crystal, symmetry, functional, volume per atom [Å3/atom]
Hf3Zr2BeSb3, P63/mcm, r2SCAN+rVV10, 20
orthorhombic PbCdSe₂, Pnma, r2SCAN+rVV10, 27